DFT results

- CdInPSe (space group R3m), (01$\bar{1}$5) face: r²SCAN+rVV10 (remark: may be polar) γ$_{surf}$ 0.85 J m⁻²